Calculations on Fe5 Sc1 [P6/mmm] (shear strain of +1.5% between the [1-100] and [11-20] directions) with DFT (r2SCAN) yield a mean NN distance of 2.507 angstrom, a shortest Fe nearest-neighbour distance of 2.439 angstrom and a distance from Fe to its farthest first-shell neighbor of 2.482 angstrom.

With DFT (r2SCAN), we obtain for Ge1 Si1 Sn2 V12 [Fm-3] (lattice fixed to that of V12Mo2SiGe) a mean NN distance of 2.363 angstrom and a mean distance d_avg of the 12 nearest atoms from the Sn site of 2.694 angstrom.

Calculations on Fe1 Pd6 Pt2 [C2/m] (shear strain of +4.5% between the [001] and [010] directions) with DFT (PBEsol) yield a mean NN distance of 2.658 angstrom, a shortest Fe nearest-neighbour distance of 2.639 angstrom and a distance from Fe to its farthest first-shell neighbor of 2.772 angstrom.

Calculations on Br1 F2 Rb1 [R-3m] (lattice fixed to that of CsBrF2) with hybrid DFT (HSE06) yield a mean NN distance of 2.237 angstrom and a mean distance d_avg of the 6 nearest atoms from the Rb site of 3.045 angstrom.

Calculations on La2TaNbO8 [P2] (+1.5% shear strain between [100] and [010]) with hybrid DFT (HSE06) yield a mean NN distance of 1.993 angstrom, a shortest Nb nearest-neighbour distance of 1.839 angstrom and a distance from Nb to its farthest first-shell neighbor of 2.259 angstrom.

With DFT (r2SCAN), we obtain for Ag4 Ge1 S6 Si1 [P1] (+2% strain along [100], no Poisson relaxation) a mean NN distance of 2.276 angstrom, a shortest S nearest-neighbour distance of 2.083 angstrom and a distance from S to its farthest first-shell neighbor of 2.664 angstrom.

With DFT (r2SCAN), we obtain for Au2CuSbS4 [I-42m] (on the lattice of Ag2CuSbS4) a mean NN distance of 2.377 angstrom and a mean distance d_avg of the 4 nearest atoms from the Au site of 2.505 angstrom.

Calculations on N4 Ti5 [I4/m] (lattice fixed to that of Hf5N4) with DFT (r2SCAN) yield a mean NN distance of 2.057 angstrom and an average distance from the Ti site to its first coordination shell of 2.227 angstrom.

With DFT (PBEsol), we obtain for TbOF [Cmme] (on the lattice of ErOF) a mean NN distance of 2.266 angstrom and a mean distance d_avg of the 9 nearest atoms from the Tb site of 2.365 angstrom.

With DFT (r2SCAN), we obtain for Ga6 Hf10 N1 [P-31m] (shear strain of +2.25% between the [11-20] and [1-100] directions) a mean NN distance of 2.565 angstrom, a shortest Ga nearest-neighbour distance of 2.717 angstrom and a distance from Ga to its farthest first-shell neighbor of 3.483 angstrom.

With DFT (PBEsol), we obtain for In4 Te4 Zr1 [P-1] (+2% strain along [001], no Poisson relaxation) a mean NN distance of 3.000 angstrom, a shortest In nearest-neighbour distance of 3.097 angstrom and a distance from In to its farthest first-shell neighbor of 3.966 angstrom.

Calculations on Mo1 S1 Se9 Ta4 [R3m] ((0001) biaxial strain, ε_∥ = +2.4%, ε_⊥ = 0) with r²SCAN+rVV10 yield a mean NN distance of 2.585 angstrom, a shortest S nearest-neighbour distance of 2.497 angstrom and a distance from S to its farthest first-shell neighbor of 2.497 angstrom.

With DFT (PBEsol), we obtain for Bi2 Ga1 In1 [Pmm2] (lattice fixed to that of InGaSb2) a mean NN distance of 3.007 angstrom and a mean distance d_avg of the 6 nearest atoms from the Bi site of 3.048 angstrom.

Calculations on a two-dimensional crystal of F1 I1 Pb1 (uniaxially strained in-plane by -1%, normal to a shortest lattice vector) with DFT (PBEsol) yield a mean NN distance of 2.793 angstrom, a vertical height h between the lowest and highest atoms of 6.170 angstrom, a shortest F nearest-neighbour distance of 2.525 angstrom, a distance from F to its farthest first-shell neighbor of 2.540 angstrom and an in-plane transverse strain of 0.245 %.

With DFT (r2SCAN), we obtain for Sc3SnO2 [P63/mmc] (+2.25% shear strain between [0001] and [1-100]) a mean NN distance of 2.355 angstrom, a shortest Sn nearest-neighbour distance of 2.973 angstrom and a distance from Sn to its farthest first-shell neighbor of 3.219 angstrom.

Calculations on zirconium(IV) selenide (ZrSe2) [R3m] (lattice fixed to that of MoSe2) with r²SCAN+D3(BJ) yield a mean NN distance of 2.612 angstrom and a mean distance d_avg of the 6 nearest atoms from the Zr site of 2.614 angstrom.

With DFT (PBEsol), we obtain for NaScSe2 [P3m1] (on the lattice of CuScSe2) a mean NN distance of 2.476 angstrom and a mean distance d_avg of the 4 nearest atoms from the Na site of 2.506 angstrom.

Calculations on Ta6FeBi2 [P-62m] (on the lattice of Zr6FeBi2) with DFT (r2SCAN) yield a mean NN distance of 2.713 angstrom and an average distance from the Ta site to its first coordination shell of 3.177 angstrom.

With DFT (PBEsol), we obtain for tetragonal caesium perrhenate [I4_1/amd] (remark: doubtful) a mean NN distance of 1.952 angstrom.

Calculations on N1 Si1 Y3 [Cmcm] ((001) biaxial strain, ε_∥ = +1%, ε_⊥ = 0) with DFT (r2SCAN) yield a mean NN distance of 2.559 angstrom, a shortest Y nearest-neighbour distance of 2.429 angstrom and a distance from Y to its farthest first-shell neighbor of 2.486 angstrom.

With DFT (r2SCAN), we obtain for Ga1 Pd2 Y4 Zn1 [R-3m] (lattice fixed to that of Y4Cu2ZnGa) a mean NN distance of 3.040 angstrom and a mean distance d_avg of the 14 nearest atoms from the Pd site of 3.255 angstrom.

With hybrid DFT (HSE06), we obtain for In3AlO6 [Cmc21] (on the lattice of Lu3AlO6) a mean NN distance of 1.977 angstrom.

Calculations on Cd3 S2 Se3 Sn2 [R3m] (lattice fixed to that of Sn2Ge3S2Se3) with DFT (r2SCAN) yield a mean NN distance of 2.799 angstrom and a mean distance d_avg of the 6 nearest atoms from the Cd site of 2.852 angstrom.

With DFT (r2SCAN), we obtain for Cd1 Mg1 Rh8 Si2 Zn4 [I4/mmm] (shear strain of +4.5% between the [001] and [100] directions) a mean NN distance of 2.524 angstrom, a shortest Rh nearest-neighbour distance of 2.485 angstrom and a distance from Rh to its farthest first-shell neighbor of 3.013 angstrom.

Calculations on lead carbodiimide (PbCN2) [P6_3/mmc] (lattice fixed to that of SnCN2) with DFT (r2SCAN) yield a mean NN distance of 1.567 angstrom and a mean distance d_avg of the 6 nearest atoms from the Pb site of 2.584 angstrom.

Calculations on Sc2YAlN4 [Cm] (on the lattice of Sc2InAlN4) with DFT (PBEsol) yield a mean NN distance of 2.140 angstrom and a mean distance d_avg of the 6 nearest atoms from the Y site of 2.300 angstrom.

With DFT (r2SCAN), we obtain for Al1 As2 In5 N4 [P3m1] (lattice fixed to that of In5AlN4P2) a mean NN distance of 2.162 angstrom and a mean distance d_avg of the 4 nearest atoms from the As site of 2.521 angstrom.

With r²SCAN+D3(BJ), we obtain for Al1 Sn1 Te3 [P-31m] (lattice fixed to that of AlGeTe3) a mean NN distance of 2.735 angstrom and a mean distance d_avg of the 4 nearest atoms from the Sn site of 2.718 angstrom.

With HSE06+D3, we obtain for C3H9ClSi [P21/m] (+1.8% shear strain between [001] and [010]) a mean NN distance of 1.218 angstrom, a shortest H nearest-neighbour distance of 1.090 angstrom and a distance from H to its farthest first-shell neighbor of 1.093 angstrom.

With DFT (r2SCAN), we obtain for Mo4 W5 [C2/m] ((001) biaxial strain, ε_∥ = -3%, ε_⊥ = 0) a mean NN distance of 2.657 angstrom, a shortest Mo nearest-neighbour distance of 2.654 angstrom and a distance from Mo to its farthest first-shell neighbor of 2.719 angstrom.

Calculations on Ag1 Al1 Rh1 Ti1 [I-4m2] (lattice fixed to that of TiCoAgAl) with DFT (r2SCAN) yield a mean NN distance of 2.704 angstrom and a mean distance d_avg of the 12 nearest atoms from the Rh site of 2.727 angstrom.

Calculations on WCu8 [I4/mmm] with DFT (r2SCAN) yield a mean NN distance of 2.469 angstrom, a length of lattice vector a of 9.062 angstrom, a unit-cell parameter c of 2.650 angstrom and a mean distance d_avg of the 12 nearest atoms from the Cu site of 2.609 angstrom.